{"formula": "In2Sb2TeSe5", "sg": "Pm", "xc": "BEEF-vdW", "remark": "doubtful", "hole effective mass m_h* harmonically averaged over directions [mₑ]": 0.500}
{"formula": "AuLaS2", "sg": "R-3m", "xc": "SCAN", "hole effective mass m_h* harmonically averaged over directions [mₑ]": 0.666}
{"formula": "KNaMgTe2", "sg": "I-4m2", "xc": "MS2", "hole effective mass m_h* harmonically averaged over directions [mₑ]": 0.781}
{"formula": "Si5Sn", "sg": "I-4m2", "xc": "v2-sregTM", "hole effective mass m_h* harmonically averaged over directions [mₑ]": 0.195}
{"formula": "KLiSn2Br6", "sg": "R3", "xc": "LDA", "hole effective mass m_h* harmonically averaged over directions [mₑ]": 0.709}
{"formula": "AsBa4BiO8", "sg": "Cmmm", "xc": "GGA-PBEsol", "hole effective mass m_h* harmonically averaged over directions [mₑ]": 1.160}
{"formula": "B2Ga2P5Sb", "sg": "Cm", "xc": "r²SCAN", "hole effective mass m_h* harmonically averaged over directions [mₑ]": 0.339}
{"formula": "Mg3STe2", "sg": "P-3m1", "xc": "GGA-PBEsol", "hole effective mass m_h* harmonically averaged over directions [mₑ]": 0.321, "polycrystalline shear modulus in the Voigt-Reuss-Hill approximation [GPa]": 35.82, "Hill-averaged Young's modulus [GPa]": 88.78, "C11 [GPa]": 102.8, "C12 [GPa]": 34.63}
{"formula": "Ca2MgS3", "sg": "Immm", "xc": "r²SCAN", "hole effective mass m_h* harmonically averaged over directions [mₑ]": 0.543}
{"formula": "Cd3SnSeTe3", "sg": "R3m", "xc": "r2SCAN+D3(BJ)", "hole effective mass m_h* harmonically averaged over directions [mₑ]": 0.475}
{"formula": "NbV3O10", "sg": "P1", "xc": "HSE", "remark": "doubtful", "hole effective mass m_h* harmonically averaged over directions [mₑ]": 5.723}
{"formula": "Ga7PSb6", "sg": "I-4m2", "xc": "r²SCAN", "hole effective mass m_h* harmonically averaged over directions [mₑ]": 0.070}
{"formula": "Ca3O8Ta2", "sg": "C2/m", "xc": "AM05", "hole effective mass m_h* harmonically averaged over directions [mₑ]": 2.392}
{"formula": "Al5AsP4", "sg": "Imm2", "xc": "GGA-PBEsol", "hole effective mass m_h* harmonically averaged over directions [mₑ]": 0.437, "polycrystalline shear modulus in the Voigt-Reuss-Hill approximation [GPa]": 44.50, "Hill-averaged Young's modulus [GPa]": 113.4, "ν_VRH": 0.275, "Vickers hardness (empirical model) [GPa]": 6.720}
{"formula": "BiLaO4", "sg": "I4_1/a", "xc": "MS-B86bl", "remark": "doubtful", "hole effective mass m_h* harmonically averaged over directions [mₑ]": 3.631}
{"formula": "BaSr2S3", "sg": "Immm", "xc": "GGA-PBEsol", "hole effective mass m_h* harmonically averaged over directions [mₑ]": 0.735}